Crystal & Case & Method & Energy relative to the unstrained cell [meV/atom] & Mean in-plane stress, positive in tension [GPa] \\
\hline
cubic double perovskite Sr$_{2}$AlNbO$_{6}$ & +1% biaxial strain parallel to (111) & PET-OMAD-S (machine-learned potential) & 2.583 & 3.494 \\